Simulation summary

rock-salt magnesium selenide | DFT-PBE | shear modulus (Hill average): 41.73 GPa | Young's modulus (Hill average): 102.0 GPa | elastic constant C11: 115.2 GPa | elastic constant C12: 34.16 GPa | elastic constant C44: 42.54 GPa
tetragonal ruthenium palladium silicide (Ru₂Pd₃Si₁₀) [I4/mmm, no. 139] | SCAN (remark: doubtful: it includes the strain energy of another functional's geometry) | formation energy: -0.28 eV per atom
rhombohedral thallium lutetium sulfide (TlLuS₂) [R3̄m, no. 166], +2% uniaxial strain along [0001] | DFT-PBEsol | lattice constant a: 3.850 Å | lattice constant c: 22.61 Å | density: 7.612 g/cm³ | mean distance to the nearest neighbour: 2.802 Å | shortest distance from Lu to its first shell of neighbours: 2.674 Å | longest distance from Lu to its first shell of neighbours: 2.674 Å; vs expt.: unstrained TlLuS2 (alpha-NaFeO2 type, R-3m): a = 3.98, c = 22.59 Å
monoclinic hafnium palladium selenide (HfPdSe₄) [P2/m, no. 10] | rev-vdW-DF2 | mean distance from the Se site to its 3 nearest neighbours: 2.619 Å